Calculated properties

Pt7Rh in P4/mmm / MACE-MPA-0 (machine-learned potential) / average volume per atom: 15.8 Å3/atom